Calculated properties

Cu (copper) (Fm3̄m, #225), substitutional Ta-Ta pair on Cu sites, supercell with 108 lattice sites by r²SCAN (remark: this method missed its lab check on indium's pairs in Cu and Ag; the interaction reaches far, so further shells and periodic images may matter) => binding energy Eb in the most energetically favorable arrangement identified (positive values indicate attraction) 0.222 eV
Ru (ruthenium) (P6₃/mmc, #194), chlorine-fluorine complex with each atom occupying its own ruthenium vacancy in an off-centre position, 96-atom supercell, d(Cl–F) = 4.37 Å, site separation 4.27 Å, no common host neighbours, Cl coordinated by 3 Ru, F by 3 Ru by r²SCAN (remark: this method missed its lab check on indium's pairs in Cu and Ag; may include binding to the vacancies beside the guests) => binding energy Eb (positive values indicate an attractive interaction) 0.035 eV
Mo (molybdenum) (Im3̄m, #229), pair of carbon and oxygen interstitials, 3.79 Å pair in a 108-site cell, first shells of 6 Mo for C and 5 Mo for O, 1 host atom common to both by r²SCAN (remark: not checked against measurements; the interaction reaches far, so further shells and periodic images may matter) => binding energy Eb (positive values indicate an attractive interaction) 0.448 eV
RuAl (ruthenium aluminide) (Pm3̄m, #221), substitutional Cu-Cu pair on Ru sites, structure type: CsCl, supercell: 108 sites, pair distance: 4.21 Å, site-to-site distance: 4.22 Å, shared host neighbors: 4 by RPBE on rescaled r2SCAN geometries (remark: not checked against measurements) => binding energy Eb (positive values indicate an attractive interaction) -0.015 eV